Computed values

amorphous oxide of In and Zn in the atomic ratio 1:5, O atom (bonded to 4 Zn; 3.03 Å from the defect) at interstitial H (charge -1; as H on metal; nearest metals Zn at 1.6 Å, Zn at 1.9 Å, Zn at 2.4 Å, Zn at 2.4 Å and Zn at 2.9 Å) by HSE06 on r2SCAN geometries (remark: such values missed their lab check; a learned potential made the glass; usually not the lowest form at this charge) → ¹⁷O QCC (C_Q) -3.16 MHz
polar orthorhombic (Pca21) HfO2 with Al on 12.5% of the cation sites, Si on 6.25% of the cation sites and compensating vacancies on 3.12% of the O sites, stress-free, one quasi-random Hf26Al4Si2O62 cell, single domain, axis 1 the long one and 3 along the polarization as counted from fluorite by HSE (remark: not checked against measurements; the polar phase is strongly distorted) → substrate-clamped piezoelectric response d33,f along c -4.46 pm/V
gaseous LiMe, name: methyllithium by binary-encounter-Bethe (BEB) theory on Hartree-Fock orbitals with an ωB97M-V threshold (remark: not checked against measurements) → σ_ion (total, electron impact, 8 eV) 0.117 Å², σ_ion (total, electron impact, 10 eV) 0.720 Å², σ_ion (total, electron impact, 12 eV) 1.25 Å², σ_ion (total, electron impact, 15 eV) 2.37 Å², σ_ion (total, electron impact, 20 eV) 3.82 Å², σ_ion (total, electron impact, 30 eV) 5.42 Å²
atomic oxygen incorporated interstitially just below the (100)-oriented Cu surface, most stable subsurface site within 2.15 Å of the surface, 1.7 O per nm² by rev-vdW-DF2 → maximum host-atom displacement Δr_max 0.46 Å, energy penalty for host lattice deformation 0.92 eV
Mo substituting for one Si atom in the outermost atomic layer of Si-terminated TaSi₂(10-12), Mo moves off-site on relaxation by BEEF-vdW on rescaled rev-vdW-DF2 geometries (remark: the same calculation in rev-vdW-DF2 missed its lab check on pure metals) → energy to replace one silicon atom with molybdenum using the elemental solids as reservoirs 2.29 eV, E_segr from a like site at 4.2 Å depth to this site (negative if exothermic) 0.18 eV
electron-impact cracking of CuCl(NH₂) gas to CuCl⁺ + NH₂ + 2e⁻ by ωB97M-V//ωB97X-D3(BJ) (remark: not checked against measurements; the double hybrid and the other functionals disagree) → reaction threshold energy from thermochemistry at 0 K 12.32 eV
H_O (one H on an O site) in amorphous In-Ga-Zn oxide with In:Ga:Zn = 1:3:2 by HSE06 (relaxed in HSE06) (remark: a learned potential made the glass; not checked against measurements; leaves out levels buried in the valence band; some of its traps are shallow in r2SCAN, and may ionise in a larger cell) → std. dev. over sites of the occupied defect KS level, charge -1 0.42 eV
unsupported (100) nanosheet comprising 8 cationic layers of t-HfO₂ (P42/nmc), H₂O adsorbed on both surfaces at 4 per 37 Å² each, indexed to lattice parameters 3.6, 3.6 and 5.2 Å by r2SCAN+rVV10 (remark: this method missed its lab check; it may have no barrier to the lower form; rough, as the bare film leaves this phase; only metastable) → binding energy per adsorbed H₂O relative to the pristine film (negative for favorable binding) -1.238 eV
amorphous oxide of In and Ga in the atomic ratio 3:1, O atom (bonded to 2 In and 1 Ga; 2.42 Å from the defect) at interstitial H (charge -1; as a hydroxyl; nearest metals Ga at 2.5 Å, In at 2.6 Å, In at 2.9 Å, Ga at 3.0 Å and In at 3.1 Å) by r²SCAN (remark: not checked against measurements; a learned potential made the glass; metals trap two of the electrons, and in HSE06 such forms are almost never as stable as charge +1; without the cell's charged background, about 0.2 eV higher per unit of positive charge; with the core hole its sign may differ) → initial-state oxygen 1s core-electron binding energy minus its mean value in the film without defects -0.19 eV, O 1s binding energy shift in the initial-state approximation, relative to the same atom without the defect -0.40 eV
gaseous HfF2(NH2)⁻, singlet, anion of: amidodifluorohafnium by ωB97X-D3(BJ) → energy of zero-point vibrations 0.701 eV, lowest harmonic vibrational wavenumber 62 1/cm, highest vibrational frequency in the harmonic approximation 3629 1/cm
chlorine substituting for oxygen in amorphous indium gallium zinc oxide (In:Ga:Zn = 1:1:4), O site originally coordinated by two Zn at 1.97 and 1.97 Å and two In at 2.08 and 2.48 Å by r²SCAN (remark: a learned potential made the glass; not checked against measurements; one site in one model; includes a lasting rearrangement of the glass) → reaction energy for filling the oxygen vacancy with ½Cl₂ (charge state 0 → +1, Fermi level at the CBM, negative if favorable) -2.40 eV, reaction energy for filling the oxygen vacancy with ½Cl₂ (charge state +2 → +1, Fermi level at the CBM, negative if favorable) -2.16 eV
amorphous oxide with a metal composition of In:Ga:Zn = 2:2:1, O atom (bonded to 2 In and 1 Ga at 1.86 to 2.13 Å), quenched sample no. 5, free of defects by r²SCAN (remark: such values missed their lab check; a learned potential made the glass) → ¹⁷O QCC (C_Q) 4.04 MHz, asymmetry parameter of the nuclear quadrupole interaction 0.83